Computed values

adsorbate-free (111) surface of CoSi₂ with Si/Co/Si as its top three atomic layers, surface Co atom (bonded to 7 Si, and to Cl and Mo of the adsorbate; 0.4 Å below the adsorbate-free surface's top heavy atom) beside reacted MoCl5 (split into Cl3Mo (on Co and Si), Cl (on Co and Si) and Cl (on Si)), 0.91 nm⁻² coverage by r2SCAN on r2SCAN+rVV10 geometries (remark: other products may be lower) -> ground-state Bader charge of Co -0.61 e, Bader charge on core-ionised Co, counting the hole's positive charge -0.41 e
bare Co(0001), surface Co atom (bonded to 9 Co, and to Si of the adsorbate; 0.1 Å above the adsorbate-free surface's top heavy atom; one of 2 alike) beside reacted SiHMe3 (split into C3H9Si (on Co) and H (on Co)), coverage 1.19 per nm² by r2SCAN on r2SCAN+rVV10 geometries (remark: other products may be lower) -> ground-state Bader charge of Co 0.04 e, Bader charge on core-ionised Co, counting the hole's positive charge -0.07 e, local spin magnetic moment on Co in the ground state 1.85 μB, spin moment on the cobalt atom in the core-hole final state 0.50 μB